First-principles data

Within r2SCAN+U, the (10-1) surface plane of monoclinic SrFe3O(PO4)3 (P2_1/m) (terminated by SrO over P) is found to have a position of filled surface states above the valence band edge of 0.69 eV and an isotropic surface stress f (tensile positive) of 1.8 N/m.
Within r2SCAN with HSE06 band edges, Pt vacancy in PtGeSe (Pca21) (in the growth that favours it most) (remark: further charges may be stable) is found to have a defect formation energy at the valence band maximum (q = -3) of 5.59 eV and a defect formation energy at the valence band maximum (q = -4) of 6.94 eV.